We ran rev-vdW-DF2 on HCOO on Ir(211) in the presence of preadsorbed EtCp (1.6 ligands/nm²) (supercell area of 1.82 nm²) (remark: this method missed its lab check on clean surfaces) and found that its formation energy w.r.t. H₂O(g) + CH₄(g) + H₂(g) is 0.44 eV.